DFT results

Calculations on the (100) surface of In2AlAs2Sb in Imm2 (6.5 Å film) with DFT (LDA) (remark: doubtful: it includes the strain energy of another functional's geometry) yield a surface energy of 0.69 J/m2.
With DFT-PBEsol, we obtain for a Co1 Fe1 Ni1(100) slab in #12 (6.0 Å thin film) a work function of 5.10 eV.
With DFT-PBEsol, we obtain for a neutral missing Ge atom (VGe) in Ge1 O4 Ti1 in #113 (supercell size: 24 atoms) a net spin moment of the cell of 3.964 μB and a largest spin moment on one atom of 0.936 μB.
Calculations on an α-cristobalite silicon(IV) oxide(001) slab (7.1 Å thin film) with DFT (LDA) yield an ionization potential of 8.37 eV. When SiO2 (amorphous) is measured, the ionisation energy is 9.4 eV.
Calculations on As3 Cd2 Na5 in #139 with rev-vdW-DF2 (remark: doubtful: the cell isn't fully relaxed) yield a density of states within about 0.4 eV of the Fermi level of 0.126 states/eV per atom.
Calculations on the (100) surface of GeSiO4 in Cmmm (12.3 Å film) with rSCAN (remark: doubtful: it includes the strain energy of another functional's geometry) yield a surface energy of 1.36 J/m2.
Calculations on substitutional Si on the P site (SiP) in a sheet of Cl1 Fe2 P1 (with 25% silicon) with DFT-PBEsol (remark: doubtful: differences from other cells or methods may come from unequal k-meshes, smearings or other settings) yield a net spin moment of the cell of 17.34 μB and a largest spin moment on one atom of 2.123 μB.
Calculations on V in Im-3m with BLYP yield a density of states within about 0.4 eV of the Fermi level of 1.702 states/eV per atom.
Calculations on the (11-20) surface of wurtzite AlN in P63mc (9.4 Å film) with SCAN yield an electron affinity of 2.64 eV. Experiment gives AlN (wurtzite, P63mc) an electron affinity of 1.9 eV (298 K).
Calculations on substitutional Al on the Zn site (AlZn) (6-fold site) in Ca1 Zn5 in #191 (with 10% aluminum) with DFT-PBEsol (remark: doubtful) yield a density of states within about 0.4 eV of the Fermi level of 0.330 states/eV per atom.
Calculations on Mg1 Sr7 in #187 with DFT-r2SCAN yield a formation energy of 0.05 eV/atom.
Calculations on I substituting for Se (next to 3 Hf) in HfZrSe2Te2 in P3m1 (1 in 8) with r²SCAN+D3(BJ) yield a substitution energy of 0.63 eV.